DFT results

[ωB97X-D3(BJ)] product complex for the gas-phase ligand-exchange reaction NbF₅ + Ga(CH₃)₃ → Nb(CH₃)F₄ + Ga(CH₃)₂F, singlet state: d(Nb–F) for the bond broken by the reaction = 2.10 Å, Mayer bond order of the Nb–F bond broken in the reaction = 0.44, d(Ga–C) for the bond broken by the reaction = 4.52 Å, Mayer bond order of the Ga–C bond broken in the reaction = 0.00, separation of the niobium and carbon atoms between which the reaction forms a bond = 2.12 Å, Nb-C MBO (bond formed on reaction) = 1.14
[r²SCAN] 4H-SiC, Fᵢ-Sc_Si complex, 4H polytype, charge -2, Cs symmetry, local vibrational mode: the 2nd highest of 4, mostly of atoms other than the defect's F: ¹²C→¹³C isotope shift of the harmonic frequency for one C atom 2.24 Å from the defect's F = -32.0 cm-1